DFT results

1. Fe₁₂Ti₁₂N₅ [F4̄3m]: r2SCAN volume 12 Å³ per atom
2. Cu₂Eu₃Se₄ [R3̄m]: r2SCAN volume 24 Å³ per atom
3. NbAgO₄ [P2/c]: r2SCAN total magnetic moment per atom 0.0 Bohr magnetons per atom
4. HfTbNa₃O₅ [C2/m]: r2SCAN volume 13 Å³ per atom
5. Au₂Sr₃O₄ [Pmmn]: r2SCAN calculated density 7.37 g/cm^3, cohesive energy 4.51 eV/atom
6. AgFeO₄Se [Pca2₁]: r²SCAN+U+rVV10 total magnetic moment per atom 0.0 Bohr magnetons per atom
7. Mo₂O₃ [R3̄c]: the RPA on the bulk modulus (on r²SCAN's orbitals) B_0 (RPA) 274 GPa
8. Cr₇Ge [P4̄m2]: PBEsol modulus of rigidity 119.9 GPa, Young's modulus 305 GPa
9. HgC₄F₆ [P1̄]: rev-vdW-DF2 formation energy -0.8 eV/atom
10. ZnO [P6₃/mmc]: r2SCAN calculated density 6.88 g/cm^3, energy relative to competing phases 271 meV per atom, cohesive energy 3.49 eV/atom; vs measured: ZnO (P63mc): cohesive energy = 174 kcal/mol (four-coordinate structure); ZnO (zincite, P63mc): density = 5.68 g/cm³ (specific gravity)
11. CaAu3BiF2 [P4/nmm]: r2SCAN calculated density 10.77 g/cm^3, energy relative to competing phases 292 meV per atom, cohesive energy 3.87 eV/atom, DOS at E_F 0.24 per eV per atom
12. VTaTi₂N₆ [Ibca], ISPIN = 1: r2SCAN formation energy -1.2 eV/atom
13. ReLiO₄ [C222₁]: r2SCAN formation energy -2.0 eV/atom; vs measured: ReLiO4 (phase not stated): formation enthalpy = -253.4 kcal/mol (298 K)
14. Th₃Sb₃As(011̄2) surface [R3c]: r²SCAN+rVV10 (remark: may be polar) γ_surf 1.2 J/m²
15. Ba2Pd3Ge [R-3m]: r²SCAN-L total magnetic moment per atom 0.0 Bohr magnetons per atom
16. PdRb₂Se₂ [Immm]: r²SCAN+rVV10 volume 29 Å³ per atom
17. Fe₃CrAs₃ [C2/m]: r²SCAN+rVV10 formation energy -0.1 eV/atom
18. SrTcO3 [Pnma]: PBEsol formation energy -2.2 eV/atom
19. CuP3 [R3m], no spin: r²SCAN+rVV10 calculated density 3.73 g/cm^3, cohesive energy 3.60 eV/atom, DOS at E_F 0.493 per eV per atom
20. Sc₂Sr₃O₅Se [P4/mmm]: r2SCAN incompressibility 91 GPa
21. Ga₂ZnS₄ [P4̄2m]: r2SCAN ε_∞ 5.55, minimum optical phonon frequency at q = 0 99 1/cm, highest Γ-point phonon frequency including LO–TO splitting 392 1/cm
22. NiAl2O4 [R-3m]: r²SCAN+U+rVV10 (remark: the magnetic order is undecided) total magnetic moment per atom 0.3 Bohr magnetons per atom
23. Ru₅Ta₃ [Pbam]: r2SCAN volume 15 Å³ per atom
24. Pb₂AsI [R3̄m]: r²SCAN+rVV10 volume 33 Å³ per atom
25. RuBiO₃F [Cc]: r2SCAN formation energy -1.4 eV/atom
26. Ni₂CuBiO₆ [Ibca]: r²SCAN+U+rVV10 largest site-resolved magnetic moment 1.61 μB, μ_0M_s 0.21 T, unsigned degree of spin polarisation at E_F 100 %, E(lowest non-FM order) − E(FM) -29 meV per magnetic atom
27. RhPt₃O₅ [P1]: r2SCAN (remark: the magnetic order is undecided) total magnetic moment per atom 0.1 Bohr magnetons per atom
28. AuCo₃ [P3]: r2SCAN formation energy 0.0 eV/atom
29. Co₂TaHf [Fm3̄m]: r2SCAN total magnetic moment per atom 0.7 Bohr magnetons per atom
30. ScK₂IO₆ [Fm3̄m]: AFQMC on cohesion (with the RPA's size correction) AFQMC atomization energy per atom 4.22 eV/atom, relative correlation contribution to the cohesive energy 51 %
31. MoV₂Sr₃Ge₃ [Pmmm]: r2SCAN volume 27 Å³ per atom
32. CoSiTe₄ [P3̄m1]: r²SCAN+rVV10 volume 25 Å³ per atom